Computed values

We ran LAK on r2SCAN geometries on an O atom (bonded to 2 Ga and 2 Zn; to 1 Ga and 2 Zn without the defect; 2.61 Å from the defect) at an O vacancy holding one H (charge +1; as H on metal; the missing O was bonded to 2 Ga and 2 Zn; nearest metals Zn at 1.7 Å, Ga at 1.7 Å, Ga at 2.3 Å, Zn at 2.6 Å and Zn at 3.6 Å) in amorphous InGaZnO4 (remark: such values missed their lab check; a learned potential made the glass) and found that its ¹⁷O NMR quadrupolar coupling parameter C_Q is 3.52 MHz.